Rb3Ag2PdF9 [P-3m1]
functional: r2SCAN
computed VBM-to-CBM gap of the insulating spin channel: 0.79 eV

Ta2WCr [P4/mmm, no. 123]
functional: r2SCAN
CIELAB lightness L*: 76
redness (a*): 1
b* value: -1
CIELAB chroma C*: 1